CsKGeF6 [C2] was studied in MS-B86bl, where its computed band gap equals 6.79 eV.

Within HSE06, a Cu2SbTe3(010) slab [Cc] (7.3 Å thick layer) is found to have a computed band gap of 0.00 eV.